Calculated properties

| Formula | Symmetry | System | Method | Remark | r2SCAN O2(g) dissociative chemisorption barrier [eV] |
|---|---|---|---|---|---|
| V3PdCu intermetallic | I4mm | (0 0 1) face | r2SCAN meta-GGA | on the Pd side of (001), with the saddle 0.90 eV below the gas | 0.00 |